## Cs₂PbO₃ (space group No. 36), 1 GPa
PBEsol+D3 results
calculated lowest direct band-gap energy E_dir: 1.564 eV

## Zn3HgSe4 (space group Pm), -1.5% biaxial strain in the (010) plane
DFT (LDA) results
calculated lowest direct band-gap energy E_dir: 0.455 eV